According to r2SCAN, PbRa<sub>2</sub>O<sub>4</sub> in I4/mmm has an energy offset between the first and second valence bands of 0.05 eV.